## PbLaAlS₄ (P2₁)
r2SCAN results
ΔHf: -1.54 eV/atom